DFT results

AlGaP2 [P-4m2], 1 + 1 superlattice by WC -> Debye characteristic temperature from elastic data 469.4 K
Cs2SnBr3Cl3 [R3m, no. 160], (1,1) superlattice by PET-MAD-S 1.6 (machine-learned potential) -> Debye characteristic temperature from elastic data 117.0 K
Mg2TeSe [P4/mmm], 1 + 1 superlattice by GGA-PBE -> Debye characteristic temperature from elastic data 320.9 K
FeSeS [Pmn21] by MACE-MPA-0 (machine-learned potential) -> Debye characteristic temperature from elastic data 521.6 K
Fe2MnCoB4 [Pm, no. 6], (1,1) superlattice by PET-OMat-S (machine-learned potential) -> Debye characteristic temperature from elastic data 758.2 K
CuAu-ordered Ga2AsP, (1,1) superlattice by r2SCAN meta-GGA -> Debye characteristic temperature from elastic data 391.6 K
MgCdO2 [P-4m2, no. 115] by WC -> Debye characteristic temperature from elastic data 319.8 K
Bi2FeRuO6 [R3], 1 + 1 superlattice by SevenNet-0 (machine-learned potential) -> Debye characteristic temperature from elastic data 253.9 K
MgCdSi2As2P2 [C2, no. 5], (1,1) superlattice by MACE-MPA-0 (machine-learned potential) -> Debye characteristic temperature from elastic data 317.0 K
Cs4LiAgBi2 [C2/m, no. 12], (1,1) superlattice by PET-MAD-S 1.6 (machine-learned potential) -> Debye characteristic temperature from elastic data 100.6 K
HfScN2 [P4/mmm, no. 123], (1,1) superlattice by rev-vdW-DF2 -> Debye characteristic temperature from elastic data 656.9 K
WSiGe [P4/mmm, no. 123], (1,1) superlattice by GGA-PBE -> Debye characteristic temperature from elastic data 512.3 K
In2IBr [C2/m, no. 12], (2,2) superlattice by GGA-PBEsol -> Debye characteristic temperature from elastic data 138.7 K
In3PAs2 [Imm2, no. 44] by PBE+D3 (remark: doubtful) -> Debye characteristic temperature from elastic data 245.3 K
Pd2GeSi [Pmc21, no. 26] by PET-OMAD-S (machine-learned potential) -> Debye characteristic temperature from elastic data 333.9 K
YAl2SiGe [P3m1, no. 156], (1,1) superlattice by PET-OMat-S (machine-learned potential) -> Debye characteristic temperature from elastic data 387.5 K
La2Te2BrCl [Pmc21, no. 26], (1,1) superlattice by MACE-MPA-0 (machine-learned potential) -> Debye characteristic temperature from elastic data 222.6 K